crystal & symmetry & method & remark & formation energy from the elements [eV per atom] & measured \\
\hline
beta-magnesium molybdate & C2/m, no. 12 & LDA & doubtful: it includes the strain energy of another functional's geometry & -2.62 & formation enthalpy = -1400.1 kJ/mol, or -2.4185 eV/atom (298 K) \\
AlNiRhY$_{2}$ & Imm2, no. 44 & r2SCAN+rVV10 & - & -0.73 & - \\
SnGeO$_{4}$ & I4$_{1}$md, no. 109 & TM & doubtful: it includes the strain energy of another functional's geometry & -1.79 & - \\
Hg$_{2}$ZnMgSTe$_{3}$ & Pm, no. 6 & r2SCAN & doubtful: it includes the strain energy of another functional's geometry & -0.54 & - \\
Co$_{5}$Ge$_{3}$ & P6$_{3}$/mcm, no. 193 & r2SCAN & - & 0.03 & - \\
PtGeTe & Pca21 & PBEsol & - & -0.50 & - \\
SnTiSe$_{2}$Te$_{2}$ & P2/m, no. 10 & r2SCAN+D3(BJ) & - & -0.62 & - \\
SnSi3S4Te4 & P1 & LDA & doubtful: it includes the strain energy of another functional's geometry & -0.30 & - \\
Zr6AlAs2 & P-62m & PBEsol & - & -0.77 & - \\
Mo$_{6}$NbTaTi & P312, no. 149 & r2SCAN+rVV10 & doubtful: it includes the strain energy of another functional's geometry & -0.10 & - \\
BiSeO$_{3}$Cl & P2$_{1}$2$_{1}$2$_{1}$, no. 19 & mBEEF & doubtful: it includes the strain energy of another functional's geometry & -1.14 & - \\
Ga$_{2}$Au$_{3}$Y & C2/m, no. 12 & LDA & doubtful: it includes the strain energy of another functional's geometry & -0.60 & - \\
ZnIr$_{5}$Ta$_{4}$ & P4/mmm, no. 123 & r2SCAN+rVV10 & doubtful: it includes the strain energy of another functional's geometry & -0.58 & - \\
PdRuYLa & F$\bar{4}$3m, no. 216 & MACE-MPA-0 (machine-learned potential) & - & -0.51 & - \\
Al$_{2}$NiPt & Fm$\bar{3}$m, no. 225 & MACE-MPA-0 (machine-learned potential) & - & -0.81 & - \\
ZnAuSrSi$_{2}$ & I$\bar{4}$m2, no. 119 & rev-vdW-DF2 & doubtful: it includes the strain energy of another functional's geometry & -0.44 & - \\